Computed values

orthorhombic FeSeS (#31), under +2.25% shear between [010] and [001] by DFT-r2SCAN -> lowest optical phonon at the zone centre (negative if imaginary) 164.9 cm⁻¹, mean lattice thermal conductivity at 300 K 24.65 W/(m K), mean lattice thermal conductivity at 300 K with a single isotope of each element 27.27 W/(m K)